intermetallic GdAgCu4 [F-43m], point defect H(i)^{×}, cell size N_atoms = 24 / PBEsol / DOS within ~0.4 eV of EF 0.459 states/eV per atom / degree of spin polarisation around EF -9.67 % / cell spin magnetic moment 28.66 μB
lanthanum rhodium platinum phosphide (La2Rh3PtP4) [C222], point defect C(i)^{×}, cell size N_atoms = 30 / rev-vdW-DF2 / DOS within ~0.4 eV of EF 0.386 states/eV per atom
cobalt gallium germanide (Co3Ga3Ge) [R-3m], point defect Vac(Ga)^{×}, cell size N_atoms = 28 / PBEsol / DOS within ~0.4 eV of EF 0.600 states/eV per atom / degree of spin polarisation around EF -0.40 % / cell spin magnetic moment 3.674 μB / maximum spin magnetic moment on a single atom 0.345 μB
manganese nitride (Mn8N) [Fm-3m] / r2SCAN (remark: doubtful) / DOS within ~0.4 eV of EF 0.769 states/eV per atom / degree of spin polarisation around EF -24.51 % / maximum spin magnetic moment on a single atom 4.271 μB
intermetallic TiW2MoAl12 [Pmm2], point defect Vac(W)^{×} (site 2 of 2), cell size N_atoms = 32 / HSE06 / DOS within ~0.4 eV of EF 0.233 states/eV per atom
intermetallic La3RhPt2Sn3 [P31m], point defect Vac(Sn)^{×}, cell size N_atoms = 27 / r2SCAN / DOS within ~0.4 eV of EF 0.484 states/eV per atom
LaY5Ir2O14 [C2/m] / PBEsol / DOS within ~0.4 eV of EF 0.379 states/eV per atom / degree of spin polarisation around EF -30.35 % / maximum spin magnetic moment on a single atom 0.902 μB
magnesium iron phosphide (Mg2Fe3P) [R-3m], point defect Vac(Fe)^{×}, cell size N_atoms = 24 / LDA (remark: not the ground state) / DOS within ~0.4 eV of EF 0.897 states/eV per atom / degree of spin polarisation around EF -33.97 % / cell spin magnetic moment 17.16 μB / maximum spin magnetic moment on a single atom 1.695 μB
hafnium titanium tungsten germanide (HfTiWGe6) [P2], point defect Vac(Ge)^{×} (next to 5 Ge, 1 Hf, 1 Ti and 3 W), cell size N_atoms = 36 / HSE06 / DOS within ~0.4 eV of EF 0.290 states/eV per atom
C2TeY4 [P2_1/m], point defect Se(Te), substitution level 1/4 / HSE06 / DOS within ~0.4 eV of EF 0.400 states/eV per atom
TiNbSe [P4/nmm] / rev-vdW-DF2 / DOS within ~0.4 eV of EF 0.646 states/eV per atom
ordered TaW0.5Mo2.5N4 [P3m1] / r²SCAN+SOC / DOS within ~0.4 eV of EF 0.346 states/eV per atom
intermetallic Ti4MnRh3 [P4/mmm], point defect Ru(Rh) (next to 1 Mn, 5 Rh and 8 Ti), substitution level 1/12 / PBEsol (remark: doubtful: the cells may differ in a second way, such as a distortion that only some of them made, so their differences needn't come from the stated change) / DOS within ~0.4 eV of EF 0.912 states/eV per atom
titanium tantalum carbide (TiTa2C2) [C2/c] / BEEF-vdW / DOS within ~0.4 eV of EF 0.504 states/eV per atom
intermetallic Zr2Pd9Cu [P4/mmm], point defect Cu(Pd)^{×} (site 2 of 4), cell size N_atoms = 24 / PBEsol / DOS within ~0.4 eV of EF 0.546 states/eV per atom
intermetallic Sc5Pd2Au [I4/mcm], point defect Vac(Sc)^{×} (12-fold site), cell size N_atoms = 32 / r²SCAN+SOC / DOS within ~0.4 eV of EF 1.021 states/eV per atom
intermetallic Pd5AgSn3 [P6_3/mcm], point defect Vac(Sn)^{×}, cell size N_atoms = 36 / HSE06 / DOS within ~0.4 eV of EF 0.340 states/eV per atom
Hf2Zr2Co2In5 [P2/m], neutral Co-on-Zr antisite, 33-atom cell / r²SCAN+rVV10 / DOS within ~0.4 eV of EF 0.518 states/eV per atom / degree of spin polarisation around EF -2.19 % / cell spin magnetic moment 5.591 μB / maximum spin magnetic moment on a single atom 2.063 μB
ordered Hf1.5Zr1.5CP [Cm] / HSE06 / DOS within ~0.4 eV of EF 0.314 states/eV per atom
indium cobalt titanium sulfide (InCoTiS3) [P2_1/m], point defect Zr(Ti), substitution level 1/6 / PBEsol / DOS within ~0.4 eV of EF 0.519 states/eV per atom / degree of spin polarisation around EF -11.91 % / cell spin magnetic moment 5.144 μB / maximum spin magnetic moment on a single atom 0.747 μB
intermetallic Y4Rh3Pd [P4/mmm], point defect Vac(Rh)^{×} (site 2 of 3), cell size N_atoms = 32 / r²SCAN+SOC / DOS within ~0.4 eV of EF 0.522 states/eV per atom
TiTaV2O6 [R3], neutral Ta-on-V antisite (site 1 of 2), 40-atom cell / mBEEF (remark: doubtful) / DOS within ~0.4 eV of EF 0.273 states/eV per atom / degree of spin polarisation around EF -49.75 % / cell spin magnetic moment 14 μB / maximum spin magnetic moment on a single atom 2.400 μB
Au2Co2Mn2NNi2 [Fmmm] / HSE06 / DOS within ~0.4 eV of EF 0.232 states/eV per atom / degree of spin polarisation around EF -10.20 % / maximum spin magnetic moment on a single atom 3.608 μB
intermetallic Sc3Pd2Zn7 [C2/m], point defect Vac(Sc)^{×} (15-fold site), cell size N_atoms = 36 / HSE06 / DOS within ~0.4 eV of EF 0.480 states/eV per atom
S6Se4Sn4Ta [P3m1], point defect P(S) (site 6 of 6), substitution level 1/18 / r²SCAN+D3(BJ) / DOS within ~0.4 eV of EF 0.291 states/eV per atom
intermetallic CrMnRh6 [P4/mmm] / PBEsol / DOS within ~0.4 eV of EF 0.982 states/eV per atom / degree of spin polarisation around EF 31.86 % / maximum spin magnetic moment on a single atom 2.957 μB
MnAuSe4 [P2/m], Br substituting for Se (next to 2 Au and 1 Mn), 25% Br / r2SCAN / DOS within ~0.4 eV of EF 0.426 states/eV per atom / degree of spin polarisation around EF 23.55 % / cell spin magnetic moment 2.691 μB / maximum spin magnetic moment on a single atom 3.202 μB
intermetallic Ti3Ir2Pd [P4/mmm], point defect Pd(Ir)^{×}, cell size N_atoms = 24 / PBEsol / DOS within ~0.4 eV of EF 1.049 states/eV per atom
C2SiTa2V [I4mm], point defect Va(Ta)^{×} (5-fold site), cell size N_atoms = 30 / HSE06 / DOS within ~0.4 eV of EF 0.227 states/eV per atom
strontium silver copper phosphide (Sr2AgCu3P4) [P-4m2], point defect Ag(i)^{×}, cell size N_atoms = 30 / r2SCAN / DOS within ~0.4 eV of EF 0.309 states/eV per atom
intermetallic SrCuGa2Al [I-4m2] / HSEsol / DOS within ~0.4 eV of EF 0.301 states/eV per atom
Y4SbAsSe2 [P2/m], Ge substituting for As, 1 in 4 / r²SCAN+D3(BJ)-ATM+SOC / DOS within ~0.4 eV of EF 0.330 states/eV per atom